amorphous HfO2 with 6.7 OH per nm², reaction O-H* + HfCp(OMe)3 → O-Hf(C5H5)(OMe)2* + MeOH (HfCp(OMe)3 = (cyclopentadienyl)trimethoxohafnium) at a full inhibitor layer of (dimethylamino)trimethylsilane (bound by SiMe3(NMe2) + H* → SiC3H9* + C2H7N; 2.5 per nm²), 1.19 nm² cell, gas at 10 Pa by transition-state theory on r²SCAN+rVV10 (remark: not checked against measurements; one patch of a glass that a learned potential made; with estimated vibrations) => log10 of the net turnover frequency in s⁻¹ at 150 °C, neglecting competing reactions -9.4, log10 of the net turnover frequency in s⁻¹ at 250 °C, neglecting competing reactions -9.0, log10 of the net turnover frequency in s⁻¹ at 350 °C, neglecting competing reactions -8.7
TiN(100) (clean surface), Mo(CO)6 adsorbed on a full inhibitor layer of benzotriazole (bound by benzotriazole → C6H4N3* + ½ H2; 5.0 per nm²), less one molecule per cell,, slab cell with a surface area of 1.78 nm² by r²SCAN+rVV10 (remark: not checked against measurements) => energy change on adsorption of the intact molecule (negative if bound) -0.39 eV
clean (0001) surface of ruthenium, reaction [C6H5S]* + HfCp(NMe2)3 → NMe2* + [C6H5S]Hf(C5H5)(NMe2)2* (HfCp(NMe2)3 = (cyclopentadienyl)tris(dimethylamido)hafnium) at a full inhibitor layer of benzenethiol (bound by PhSH → C6H5S* + ½ H2; 1.9 per nm²), 1.57 nm² supercell, gas pressure 10 Pa by transition-state theory on optB88-vdW//r²SCAN+rVV10 (remark: not checked against measurements; an unconfirmed saddle; with estimated vibrations) => decadic logarithm of the rate coefficient in s⁻¹ for reaction out of the adsorbed state at 250 °C -11.5
clean (110) surface of tungsten, tetrakis(dimethylamido)hafnium adsorbed on a full inhibitor layer of (dimethylamino)dimethyl(octyl)silane (bound by SiMe2(nOct)(NMe2) → SiC11H26N* + CH3*; 1.3 per nm²), less one molecule per cell,, slab cell with a surface area of 1.48 nm² by transition-state theory on optB88-vdW//r²SCAN+rVV10 (remark: not checked against measurements; with estimated vibrations) => Arrhenius activation energy of molecular desorption at 250 °C 1.21 eV, base-10 logarithm of the rate constant for desorption of the intact molecule in s⁻¹ at 150 °C 4.6, base-10 logarithm of the rate constant for desorption of the intact molecule in s⁻¹ at 250 °C 7.4, base-10 logarithm of the rate constant for desorption of the intact molecule in s⁻¹ at 350 °C 9.3
dried a-SiO₂ with strained, exposed Si sites and 1.4 free OH/nm², reaction RuCp2 → Ru(C5H5)* + C5H5* (opening one of the surface's Si-O bonds; RuCp2 = bis(cyclopentadienyl)ruthenium), 1.45 nm² supercell, gas pressure 10 Pa by transition-state theory on r²SCAN+rVV10 (remark: this method missed its lab check on sticking probabilities; an unconfirmed saddle; one patch of a glass that a learned potential made; the product can fall back, so it assumes a further step that takes 1 s; the slab has a lower form; with estimated vibrations) => log10 of the net turnover frequency in s⁻¹ at 150 °C, neglecting competing reactions -12.8, log10 of the net turnover frequency in s⁻¹ at 250 °C, neglecting competing reactions -12.6, log10 of the net turnover frequency in s⁻¹ at 350 °C, neglecting competing reactions -12.5, log10 of the net turnover frequency in s⁻¹ at 450 °C, neglecting competing reactions -12.3
disordered RuO2 layer on Ru(0001), with 3.8 OH per nm² (a model of ruthenium's native oxide), carrying the product of O-H* + MoO2Br2 → O-MoO2Br* + HBr, reaction MoO2Br* + H2 → MoHO2* + HBr, 1.57 nm² cell, gas at 10 Pa by transition-state theory on rev-vdW-DF2//r²SCAN+rVV10 (remark: not checked against measurements; its electronic state is in doubt; one patch of a glass that a learned potential made) => activation energy of the reaction from the adsorbed state, from the local Arrhenius slope at 250 °C 1.32 eV, decadic logarithm of the rate coefficient in s⁻¹ for reaction out of the adsorbed state at 250 °C -2.7, log10 of the rate constant of the reverse reaction in s⁻¹ at 250 °C 9.7, Arrhenius activation energy for desorption of the gaseous product at 250 °C 0.26 eV, lg(k_des/s⁻¹) for gaseous product desorption, T = 250 °C 12.6, log10 of the reactive sticking coefficient at 250 °C -15.5
a-Ta₂O₅ (4.7 OH/nm²), reaction O-H* + Ru(cymene)(chd) → O-Ru(cymene)(chd·H)* (Ru(cymene)(chd) = (1,3-cyclohexadiene)(p-cymene)ruthenium), slab cell with a surface area of 1.27 nm² by rev-vdW-DF2//r²SCAN+rVV10 (remark: not checked against measurements; one patch of a glass that a learned potential made; other bonds change too; the slab has a lower form) => energy change of reaction from isolated reactants to adsorbed products -0.86 eV
clean (111) surface of copper, reaction [C4H9S]* + AlHMe2 → Me* + [C4H9S]AlHMe (AlHMe2 = hydridodimethylaluminium) at a full inhibitor layer of butanethiol (bound by BuSH → C4H9S* + ½ H2; 6.1 per nm²), 1.48 nm² supercell, gas pressure 10 Pa by transition-state theory on optB88-vdW//r²SCAN+rVV10 (remark: not checked against measurements; from a constrained structure, not a true saddle; the top may be a constrained point on the way into the layer; with estimated vibrations) => activation energy of the reaction from the adsorbed state, from the local Arrhenius slope at 250 °C 2.21 eV, decadic logarithm of the rate coefficient in s⁻¹ for reaction out of the adsorbed state at 250 °C -8.6, log10 of the reactive sticking coefficient at 250 °C -21.4
distorted bare cubic TaN(100) surface, HfCl4 adsorbed on a full inhibitor layer of acetic acid (bound by AcOH → C2H3O2* + ½ H2; 5.2 per nm²), less one molecule per cell,, slab cell with a surface area of 1.54 nm² by r²SCAN+rVV10 (remark: its electronic state is in doubt; the ideal slab's distortion is peculiar to this cell) => d_min(Cl_molecule–Ta_surface) 2.56 Å, d_min(Hf_molecule–N_surface) 2.11 Å, height of the precursor's Hf relative to the undisturbed layer's topmost non-H atom -1.2 Å, Bader charge of the adsorbate -0.15 e
amorphous Si3N4 with 4.3 NH2 and 4.3 NH per nm², reaction N-H* + MoCl5 → N-MoCl4* + HCl at a full inhibitor layer of phenol (bound by phenol → C6H5O* + H*; 1.7 per nm²), 1.16 nm² cell by HSE06-D3(BJ)//r²SCAN+rVV10 (remark: not checked against measurements; its edge-sharing tetrahedra may be unusually reactive; one patch of a glass that a learned potential made; the slab has a lower form) => transition-state energy referenced to the reactants at infinite separation -0.89 eV, ΔE‡ (from the adsorbed state) 0.84 eV, change in transition-state energy due to the inhibitor (inhibited − uninhibited, most favorable site on each) 0.38 eV, energy change of reaction from isolated reactants to adsorbed products -1.36 eV, ΔE, separated reactants → separated products -0.88 eV
amorphous WO3 with 4.1 OH per nm² (a model of tungsten's native oxide), reaction O-H* + Mo(MeCp)(CO)2(NO) → O-Mo(CO)2(NO)* + MeCpH (Mo(MeCp)(CO)2(NO) = dicarbonyl(methylcyclopentadienyl)(nitrosyl)molybdenum), 1.46 nm² cell, gas at 10 Pa by transition-state theory on r²SCAN+rVV10 (remark: this method missed its lab check on sticking probabilities; a lower path may exist; one patch of a glass that a learned potential made) => activation energy of the reaction from the adsorbed state, from the local Arrhenius slope at 250 °C 0.79 eV, log10 of the pre-exponential factor for the reaction from the adsorbed state in s⁻¹ at 250 °C 12.6, decadic logarithm of the rate coefficient in s⁻¹ for reaction out of the adsorbed state at 250 °C 5.0, log10 of the rate constant of the reverse reaction in s⁻¹ at 250 °C 8.2, log10 of the reactive sticking coefficient at 250 °C -5.6
θ-TaN(0001), with a full layer of NH in the places of the next N versus amorphous Si3N4 with 4.3 NH2 and 4.3 NH per nm², initial uptake of MoF6 with no inhibitor, p_precursor = 10 Pa by transition-state theory on optB88-vdW//r²SCAN+rVV10 (no better than guessing on published processes) (remark: r2SCAN+rVV10 missed its lab check on sticking probabilities; first steps on ideal surfaces, not a film's selectivity; one patch of a glass that a learned potential made; the limits are for a further step that takes 1 s or no time; the slab has a lower form; this approach missed its lab check on selectivity; uptake on NH-covered TaN may be too high) => lower limit of log10 of the uptake rate on NH-covered TaN over that on Si3N4 (250 °C) -5.3, lower limit of log10 of the uptake rate on NH-covered TaN over that on Si3N4 (550 °C) -4.1, upper limit of log10 of the uptake rate on NH-covered TaN over that on Si3N4 (250 °C) 0.5, upper limit of log10 of the uptake rate on NH-covered TaN over that on Si3N4 (550 °C) -3.1
clean (0001) surface of cobalt, reaction CoCp2 → Co(C5H5)* + C5H5* (CoCp2 = bis(cyclopentadienyl)cobalt) at a full inhibitor layer of butanethiol (bound by BuSH → C4H9S* + ½ H2; 6.1 per nm²), 1.47 nm² supercell, gas pressure 10 Pa by transition-state theory on r²SCAN+rVV10 (remark: not checked against measurements; a surface atom is drawn up, over an unknown barrier; from a constrained structure, not a true saddle; with estimated vibrations) => log10 of the pre-exponential factor for the reaction from the adsorbed state in s⁻¹ at 250 °C 11.2, decadic logarithm of the rate coefficient in s⁻¹ for reaction out of the adsorbed state at 250 °C -29.6
Ge(100)-(2×1), with one H on each dimer atom, reaction Ge-H* + MoF6 → Ge-MoF5* + HF, 1.28 nm² cell by r²SCAN+rVV10 => H–F separation at the saddle point for the bond that forms 1.26 Å, Mo–Ge separation at the saddle point for the bond that forms 3.05 Å, dTS(Ge–H) of the bond cleaved in the reaction 1.76 Å, lower bound on the imaginary frequency along the reaction coordinate at the transition state 870 cm-1